Computed values

crystal  system  theory  remark  isotropic ⁶⁷Zn hyperfine coupling (mean over 17 sites where that is Zn) [MHz]  isotropic ⁶⁷Zn hyperfine coupling (lowest of 17 sites where that is Zn) [MHz]  isotropic ⁶⁷Zn hyperfine coupling (highest of 17 sites where that is Zn) [MHz]  scatter (1σ) of the isotropic ⁶⁷Zn hyperfine coupling (over 17 sites where that is Zn) [MHz]
InGaZnO$_4$ in the amorphous phase  metal with the most spin at interstitial H (charge 0; with a neutral H atom or a hole on O)  LAK on r²SCAN geometries  a learned potential made the glass; the isotropic part lacks core polarization; such forms are almost never the stable ones; some sites aren't minima in HSE06; most sites ionize in HSE06  -40.0  -74.0  6.0  25